r2SCAN+rVV10 run on C13H11NSSe [P-1] finished: elastic constant (C45) = 2.7 GPa, elastic constant (C46) = 1.3 GPa, elastic constant (C56) = 3.0 GPa
r2SCAN+U run on LiV2O5 [Pmn21] finished: elastic constant (C44) = 21.2 GPa, elastic constant (C55) = 43.9 GPa, elastic constant (C66) = 20.6 GPa
r2SCAN run on NaYSiO4 [Pnma] finished: elastic constant (C11) = 178 GPa, elastic constant (C12) = 72.8 GPa, elastic constant (C13) = 73.2 GPa, elastic constant (C22) = 171 GPa, elastic constant (C23) = 62.3 GPa, elastic constant (C33) = 172 GPa
r2SCAN+rVV10 run on InSbS3 [Pnma] finished: elastic constant (C44) = 21.1 GPa, elastic constant (C55) = 14.5 GPa, elastic constant (C66) = 30.1 GPa